First-principles data

At the DFT-r2SCAN level, Sn2InBa8 (C2/m) shows a Ba 5p orbital occupancy per atom of 6.0, an occupied Ba 5p band centre relative to E_F of -14.70 eV, an In 5s orbital occupancy per atom of 1.7, an occupied In 5s band centre relative to E_F of -5.05 eV, an In 5p orbital occupancy per atom of 3.5 and an occupied In 5p band centre relative to E_F of -0.95 eV. According to DFT-r2SCAN, Ir6RhLa12 (R-3) has a La 5d orbital occupancy per atom of 2.1, an occupied La 5d band centre relative to E_F of -2.23 eV, a La 4f orbital occupancy per atom of 0.2, an occupied La 4f band centre relative to E_F of -2.38 eV, a Rh 4d orbital occupancy per atom of 8.3 and an occupied Rh 4d band centre relative to E_F of -3.05 eV. At the DFT-r2SCAN level, Mg3In2Sn (Cmmm) shows an In 5s orbital occupancy per atom of 1.6, an occupied In 5s band centre relative to E_F of -5.28 eV, an In 5p orbital occupancy per atom of 2.7, an occupied In 5p band centre relative to E_F of -3.04 eV, a Sn 5s orbital occupancy per atom of 1.8 and an occupied Sn 5s band centre relative to E_F of -7.24 eV. At the r²SCAN+rVV10 level, TaZr2Te6 (C2/m) shows a Zr 4d orbital occupancy per atom of 3.0, an occupied Zr 4d band centre relative to E_F of -2.86 eV, a Ta 5d orbital occupancy per atom of 3.9, an occupied Ta 5d band centre relative to E_F of -3.00 eV, a Te 5s orbital occupancy per atom of 1.8 and an occupied Te 5s band centre relative to E_F of -11.39 eV. At the r²SCAN+rVV10 level, SnBa3P4 (Pnma) shows a Ba 5p orbital occupancy per atom of 6.0, an occupied Ba 5p band center relative to the valence band maximum of -13.09 eV, a Sn 5s orbital occupancy per atom of 1.3, an occupied Sn 5s band center relative to the valence band maximum of -7.99 eV, a Sn 5p orbital occupancy per atom of 2.4 and a P 3p orbital occupancy per atom of 4.3. According to r²SCAN+rVV10, CuCaSrTe3 (Cmcm) has a Cu 3d orbital occupancy per atom of 9.8, an occupied Cu 3d band centre relative to E_F of -2.27 eV, a Te 5s orbital occupancy per atom of 1.8, an occupied Te 5s band centre relative to E_F of -10.45 eV, a Te 5p orbital occupancy per atom of 5.1 and an occupied Te 5p band centre relative to E_F of -1.93 eV. According to DFT-r2SCAN, Ca3Si2As4 (P21/c) has a Si 3p orbital occupancy per atom of 2.5, an As 4s orbital occupancy per atom of 1.7, an occupied As 4s band center relative to the valence band maximum of -10.28 eV, an As 4p orbital occupancy per atom of 4.4 and an occupied As 4p band center relative to the valence band maximum of -2.11 eV. According to DFT-r2SCAN, CuBiOTe (P4/nmm) has an O 2p orbital occupancy per atom of 4.8, an occupied O 2p band center relative to the valence band maximum of -4.96 eV, a Te 5s orbital occupancy per atom of 1.8, an occupied Te 5s band center relative to the valence band maximum of -11.80 eV, a Te 5p orbital occupancy per atom of 4.7 and an occupied Te 5p band center relative to the valence band maximum of -3.29 eV. According to DFT-r2SCAN, Sc2RuSn2 (C2/m) has a Sc 3d orbital occupancy per atom of 1.8, an occupied Sc 3d band centre relative to E_F of -1.71 eV, a Ru 4d orbital occupancy per atom of 7.6, an occupied Ru 4d band centre relative to E_F of -1.97 eV, a Sn 5s orbital occupancy per atom of 1.4 and an occupied Sn 5s band centre relative to E_F of -7.80 eV. At the r²SCAN+rVV10 level, Ba2GaSb2 (Ibam) shows a Ba 5p orbital occupancy per atom of 6.0, an occupied Ba 5p band centre relative to E_F of -14.28 eV, a Ga 4s orbital occupancy per atom of 1.5, an occupied Ga 4s band centre relative to E_F of -6.20 eV, a Ga 4p orbital occupancy per atom of 2.0 and a Sb 5s orbital occupancy per atom of 1.7. At the r²SCAN+U level, PaCu2F8 (Fmm2) shows a Cu 3d orbital occupancy per atom of 9.5, an occupied Cu 3d band center relative to the valence band maximum of -2.83 eV, a Pa 6d orbital occupancy per atom of 1.3, an occupied Pa 6d band center relative to the valence band maximum of -6.86 eV, a Pa 5f orbital occupancy per atom of 1.3 and an occupied Pa 5f band center relative to the valence band maximum of -5.63 eV. At the DFT-r2SCAN level, GaCoHf (P-62m) shows a Ga 4p orbital occupancy per atom of 2.4 and an occupied Ga 4p band centre relative to E_F of -3.05 eV. At the r²SCAN+rVV10 level, ScCuCaTe3 (Pnma) shows a Te 5p orbital occupancy per atom of 4.9 and an occupied Te 5p band center relative to the valence band maximum of -3.06 eV. At the DFT-r2SCAN level, Ti2Mo4Ga3C3 (C2/c) shows a Ti 3d orbital occupancy per atom of 2.9, an occupied Ti 3d band centre relative to E_F of -2.80 eV, a Mo 4d orbital occupancy per atom of 5.1, an occupied Mo 4d band centre relative to E_F of -3.51 eV, a Ga 4s orbital occupancy per atom of 1.1 and an occupied Ga 4s band centre relative to E_F of -6.69 eV. At the DFT-r2SCAN level, Hf2Mn12P7 (P-6) shows a Hf 5d orbital occupancy per atom of 3.3, an occupied Hf 5d band centre relative to E_F of -3.37 eV, a Mn 3d orbital occupancy per atom of 5.8, an occupied Mn 3d band centre relative to E_F of -2.60 eV, a P 3p orbital occupancy per atom of 3.9 and an occupied P 3p band centre relative to E_F of -5.27 eV. At the DFT-r2SCAN level, Ca5Ag2Si2 (Cmce) shows an Ag 4d orbital occupancy per atom of 9.9, an occupied Ag 4d band centre relative to E_F of -5.05 eV, a Si 3p orbital occupancy per atom of 4.0 and an occupied Si 3p band centre relative to E_F of -1.85 eV.